HSE06 gives an O vacancy with added 2 H near the interface of amorphous SiO2 on amorphous InGaZnO4 (model 2) (1.3 Å into the amorphous InGaZnO4 from interface 2) (remark: one site in one model; a lower structure may be missing; not checked against measurements) a binding energy of 2 H relative to free atoms (positive = bound), in charge state +2 before and after of 5.63 eV and a total energy gain from adding 2 free H atoms, with the Fermi level at the bottom of the conduction band of amorphous InGaZnO4 of 5.63 eV.